First-principles data

cubic MgZn3Se4 (space group P-43m, #215), point defect Ta_Zn, chemically ordered alloy, elemental reservoirs (Δμi = 0 for all species) by DFT-HSE06 (remark: a hybrid suits this metal reservoir poorly; not checked against measurements) => defect formation energy with EF halfway between the VBM and CBM 2.22 eV, thermodynamically stable charge state at EF = E_VBM + Eg/2 1 e, E_f(q = +3, EF = E_VBM) -0.72 eV, E_f(q = +2, EF = E_VBM) -0.20 eV, E_f(q = +1, EF = E_VBM) 0.90 eV, E_f(q = 0, EF = E_VBM) 3.51 eV
InN, point defect Au_In, using elemental reference phases for the atomic chemical potentials by DFT-HSE06 (remark: an unsure finite-size correction; not checked against measurements) => defect formation energy with EF halfway between the VBM and CBM 4.28 eV, thermodynamically stable charge state at EF = E_VBM + Eg/2 2 e, E_f(q = +2, EF = E_VBM) 3.60 eV
anosovite-type Ta3N5, point defect Li_Ta, 4c site, 6 nitrogen neighbours, average distance 2.08 Å, chemical potentials fixed at the pure-element values by rev-vdW-DF2 with HSE06 band edges (remark: not checked against measurements) => defect formation energy with EF halfway between the VBM and CBM 4.92 eV, thermodynamically stable charge state at EF = E_VBM + Eg/2 1 e
tetragonal perovskite BaTiO3, point defect C_i, using elemental reference phases for the atomic chemical potentials by DFT-HSE06 (remark: the perfect host is probably unstable at 0 K; a lower state may be missing; not checked against measurements) => defect formation energy with EF halfway between the VBM and CBM 0.63 eV